Simulation summary

r2SCAN+U gives Co2As2O7 (P-1, No. 2) a formation enthalpy of -1.42 eV per atom.

r²SCAN gives V4FeRh4 (I4/mmm) a formation enthalpy of -0.28 eV per atom.

r²SCAN predicts that K3Tl3ZnF8 (R-3m, No. 166) has a formation enthalpy of -2.42 eV per atom.

r²SCAN gives Sc5HfAl2 (Pbam) a formation enthalpy of -0.23 eV per atom.

r²SCAN gives Y3Rh2Ga4 (C2/m) a formation enthalpy of -0.84 eV per atom.

r²SCAN predicts that SrCeNi2P2 (P-3m1) has a formation enthalpy of -1.13 eV per atom.

r2SCAN+rVV10 gives KCaDyCl6 (P-31c, No. 163) a formation enthalpy of -2.66 eV per atom.

r²SCAN gives TlAc2InO6 (P2_1/c, No. 14) a formation enthalpy of -2.50 eV per atom.